Computed values

r2SCAN+rVV10 predicts that wurtzite AlN with 41.7% Sc on the cation sublattice ((0001) film, equibiaxial strain 0%, one SQS realization, cell contents Al28Sc20N48) has a volume per cation site of 23.58 Å³, a lattice constant ratio (c/a) of 1.504, a mean wurtzite internal parameter u of 0.4005 and a mean in-plane stress (tensile positive) of 0.0 GPa. r2SCAN+rVV10 gives silicon-doped Hf0.5Zr0.5O2 in the polar Pca2_1 phase, Si on 6.25% of cation sites (epitaxially strained to the (001) plane of the polar phase at +2% biaxial strain, in its own lowest-energy orientation, single Hf15Zr15Si2O64 SQS) a volume per cation site of 34.39 Å³ and a mean in-plane stress (tensile positive) of 4.4 GPa. r2SCAN+rVV10 predicts that wurtzite AlN with La on 8.33% of the cation sites ((0001) film at -3% biaxial strain, one quasi-random Al44La4N48 cell, uniform polarization reversal through the layered hexagonal structure) has a V_TS per cation of 22.45 Å³, a c/a at the transition state of 1.767 and a calculated VBM–CBM gap (at the transition state) of 2.59 eV. r2SCAN+rVV10 gives manganese-doped ZrO2 in the polar Pca2_1 phase, Mn on 3.12% of cation sites with compensating V_O on 1.56% of O sites (zero stress, single Zr31MnO63 SQS, homogeneous polarization switching via the tetragonal phase) a V_TS per cation of 33.92 Å³ and a calculated VBM–CBM gap (at the transition state) of 2.33 eV. r2SCAN+rVV10 predicts that wurtzite AlN with Er on 4.17% of the cation sites (stress-free, one quasi-random Al46Er2N48 cell) has a volume per cation site of 21.24 Å³, a lattice constant ratio (c/a) of 1.597 and a mean wurtzite internal parameter u of 0.3825. r2SCAN+rVV10 gives monoclinic (P21/c) Hf0.5Zr0.5O2 with Sr on 3.12% of the cation sites and compensating vacancies on 1.56% of the O sites (clamped to the polar phase's (111) plane at +2% biaxial strain, in its own lowest orientation, one quasi-random Zr16Hf15SrO63 cell) a volume per cation site of 33.81 Å³ and a mean in-plane stress (tensile positive) of -2.0 GPa. r2SCAN+rVV10 predicts that antipolar orthorhombic (Pbca) Hf0.5Zr0.5O2 with Y on 6.25% of cation sites, compensating vacancies on 1.56% and uncompensated vacancies on 3.12% of O sites (stress-free, Hf15Zr15Y2O61 SQS supercell, one configuration) has a volume per cation site of 33.50 Å³. r2SCAN+rVV10 gives Al–Ce co-doped polar o-phase Hf0.5Zr0.5O2 (Pca2_1) with Al on 6.25% and Ce on 3.12% of cation sites, compensated by vacancies on 1.56% of O sites (stress-free cell, one SQS of composition Zr15Hf14Al2CeO63, uniform +P to -P reversal, polar ↔ spacer layers) a V_TS per cation of 33.50 Å³ and a calculated VBM–CBM gap (at the transition state) of 2.05 eV. r2SCAN+rVV10 predicts that polar orthorhombic (Pca21) Hf0.5Zr0.5O2 with Ca on 3.12% of the cation sites and compensating vacancies on 1.56% of the O sites ((111) film at +1% biaxial strain, one quasi-random Zr16Hf15CaO63 cell, uniform polarization reversal through the tetragonal structure) has a V_TS per cation of 33.83 Å³ and a calculated VBM–CBM gap (at the transition state) of 4.39 eV. r2SCAN+rVV10 gives polar o-Hf0.5Zr0.5O2 co-doped with cation-site Ta (3.12%) and anion-site N (1.56%) (σ = 0, Zr16Hf15TaO63N SQS (one configuration), lowest path found for P reversal of 32 f.u., no constraint on the path) a V_TS per cation of 33.17 Å³ and a calculated VBM–CBM gap (at the transition state) of 4.03 eV. r2SCAN+rVV10 predicts that wz-GaN:Ca,Sn with 25% Ca and 25% Sn as percentages of all cation sites (stress-free, Ga24Ca12Sn12N48 SQS supercell, one configuration) has a volume per cation site of 27.34 Å³, a lattice constant ratio (c/a) of 1.587 and a mean wurtzite internal parameter u of 0.3842. r2SCAN+rVV10 gives monoclinic P21/c Hf0.5Zr0.5O2 with 6.25% cation-site Ga doping and 1.56% of O sites vacant for charge compensation (epitaxially strained to the (001) plane of the polar phase at +2% biaxial strain, in its own lowest-energy orientation, single Hf15Zr15Ga2O63 SQS) a volume per cation site of 34.66 Å³ and a mean in-plane stress (tensile positive) of 0.4 GPa. r2SCAN+rVV10 predicts that polar orthorhombic (Pca21) HfO2 with N on 3.12% of the anion sites and F on 3.12% of the anion sites (stress-free, Hf32O60N2F2 cell) has a volume per cation site of 33.26 Å³ and a mean polar shift of the anions from ideal fluorite positions of 0.282 Å. r2SCAN+rVV10 gives Y-substituted GaN in the layered hexagonal phase, kept flat, with Y at 33.3% cation-site occupancy (in-plane lattice fixed to that of wurtzite (0001) at 0% biaxial strain, one Ga32Y16N48 special quasirandom structure) a volume per cation site of 25.90 Å³, a lattice constant ratio (c/a) of 1.525 and a mean in-plane stress (tensile positive) of -12.3 GPa. r2SCAN+rVV10 gives wz-AlN:Ca,Zr with 8.33% Ca and 8.33% Zr as percentages of all cation sites ((0001) film, equibiaxial strain 0%, one SQS realization, cell contents Al40Ca4Zr4N48) a volume per cation site of 22.47 Å³, a lattice constant ratio (c/a) of 1.574, a mean wurtzite internal parameter u of 0.3866 and a mean in-plane stress (tensile positive) of 0.0 GPa. r2SCAN+rVV10 predicts that wurtzite Al0.67Sc0.33N with 8.33% Y on the cation sublattice ((0001) film, equibiaxial strain 0%, one SQS realization, cell contents Al28Sc16Y4N48) has a volume per cation site of 24.07 Å³, a lattice constant ratio (c/a) of 1.510, a mean wurtzite internal parameter u of 0.3999 and a mean in-plane stress (tensile positive) of 0.0 GPa. r2SCAN+rVV10 predicts that polar o-ZrO2 co-doped with cation-site Sc (3.12%) and anion-site F (1.56%) (stress-free, Zr31ScO63F SQS supercell, one configuration) has a volume per cation site of 33.88 Å³ and a mean polar shift of the anions from ideal fluorite positions of 0.287 Å. r2SCAN+rVV10 predicts that wurtzite AlN with La on 33.3% of the cation sites ((0001) film at -1% biaxial strain, one quasi-random Al32La16N48 cell) has a volume per cation site of 26.37 Å³, a lattice constant ratio (c/a) of 1.629, a mean wurtzite internal parameter u of 0.3793 and a mean in-plane stress (tensile positive) of -2.4 GPa. r2SCAN+rVV10 gives In:HfO2 in the non-polar Pbcn phase, with In on 6.25% of cation sites and compensating V_O on 1.56% of O sites (stress-free, Hf30In2O63 SQS supercell, one configuration) a volume per cation site of 36.47 Å³. r2SCAN+rVV10 gives wurtzite Al0.67Sc0.33N with In on 8.33% of the cation sites (stress-free, one quasi-random Al28Sc16In4N48 cell, uniform polarization reversal through the layered hexagonal structure) a V_TS per cation of 22.76 Å³, a c/a at the transition state of 1.287 and a calculated VBM–CBM gap (at the transition state) of 2.19 eV. r2SCAN+rVV10 gives scandium-doped Hf0.5Zr0.5O2 in the polar Pca2_1 phase, Sc on 6.25% of cation sites with compensating V_O on 1.56% of O sites (ε = +1% (biaxial), (001) film, Hf15Zr15Sc2O63 SQS supercell, uniform P reversal, oxygen moving across the cation planes via a Pbcm structure) a V_TS per cation of 33.12 Å³ and a calculated VBM–CBM gap (at the transition state) of 3.78 eV. r2SCAN+rVV10 gives magnesium-doped HfO2 in the polar Pca2_1 phase, Mg on 3.12% of cation sites with compensating V_O on 1.56% of O sites ((111) film, -1% biaxial strain, Hf31MgO63 SQS cell, homogeneous polarization switching via the tetragonal phase) a V_TS per cation of 32.82 Å³ and a calculated VBM–CBM gap (at the transition state) of 4.70 eV. r2SCAN+rVV10 predicts that orthorhombic antipolar ZrO2 (space group No. 61, Pbca) containing gadolinium on 3.12% and niobium on 3.12% of its cation sites (stress-free, Zr30GdNbO64 SQS supercell, one configuration) has a volume per cation site of 33.75 Å³. r2SCAN+rVV10 gives polar orthorhombic (Pca21) Hf0.5Zr0.5O2 with C on 3.12% of the cation sites (stress-free, one quasi-random Zr16Hf15CO64 cell, uniform polarization reversal with the polar and spacer layers swapping roles) a V_TS per cation of 33.95 Å³ and a calculated VBM–CBM gap (at the transition state) of 4.44 eV. r2SCAN+rVV10 predicts that polar orthorhombic (Pca21) ZrO2 with Ti on 6.25% of the cation sites (clamped to the polar phase's (001) plane at 0% biaxial strain, in its own lowest orientation, one quasi-random Zr30Ti2O64 cell) has a volume per cation site of 33.62 Å³ and a mean in-plane stress (tensile positive) of -0.1 GPa. r2SCAN+rVV10 predicts that polar orthorhombic ZrO2 (space group Pca2_1) with 12.5% of the cations replaced by Lu and 12.5% by Ta (stress-free cell, one SQS of composition Zr24Lu4Ta4O64, uniform +P to -P reversal, polar ↔ spacer layers) (remark: another path to the same state is lower) has a V_TS per cation of 36.33 Å³ and a calculated VBM–CBM gap (at the transition state) of 4.51 eV. r2SCAN+rVV10 gives t-ZrO2:Zn (P42/nmc) with 3.12% Zn on the cation sublattice and 1.56% charge-compensating V_O on the O sublattice (epitaxially strained to the (111) plane of the polar phase at -2% biaxial strain, in its own lowest-energy orientation, single Zr31ZnO63 SQS) a volume per cation site of 33.34 Å³ and a mean in-plane stress (tensile positive) of -2.7 GPa. r2SCAN+rVV10 gives silicon-doped ZrO2 in the polar Pca2_1 phase, Si on 6.25% of cation sites (uniform switching with polar-spacer interchange, (001) film, ε_biax = -3%, one quasirandom Zr30Si2O64 cell) a V_TS per cation of 32.36 Å³ and a calculated VBM–CBM gap (at the transition state) of 4.48 eV. r2SCAN+rVV10 gives lanthanum-doped ZrO2 in the polar Pca2_1 phase, La on 6.25% of cation sites with compensating V_O on 1.56% of O sites ((001) film, equibiaxial strain -2%, one SQS realization, cell contents Zr30La2O63) a volume per cation site of 33.66 Å³, a mean polar shift of the anions from ideal fluorite positions of 0.295 Å and a mean in-plane stress (tensile positive) of -8.6 GPa. r2SCAN+rVV10 gives iron-doped ZrO2 in the polar Pca2_1 phase, Fe on 18.8% of cation sites with compensating V_O on 4.69% of O sites (stress-free, Zr26Fe6O61 SQS supercell, one configuration) a volume per cation site of 33.38 Å³, a mean polar shift of the anions from ideal fluorite positions of 0.248 Å and a net spin magnetic moment of the simulation cell, parallel initial spins of 30 μ_B. r2SCAN+rVV10 predicts that polar orthorhombic (Pca21) Hf0.5Zr0.5O2 with Ga on 3.12% of the cation sites and F on 1.56% of the anion sites (stress-free, one quasi-random Zr16Hf15GaO63F cell, uniform polarization reversal with the polar and spacer layers swapping roles) (remark: another path to the same state is lower) has a V_TS per cation of 35.57 Å³ and a calculated VBM–CBM gap (at the transition state) of 5.07 eV. r2SCAN+rVV10 gives titanium-doped HfO2 in the polar Pca2_1 phase, Ti on 6.25% of cation sites ((001) film, -2% biaxial strain, Hf30Ti2O64 SQS cell, homogeneous polarization switching via the tetragonal phase) a V_TS per cation of 31.94 Å³ and a calculated VBM–CBM gap (at the transition state) of 3.45 eV.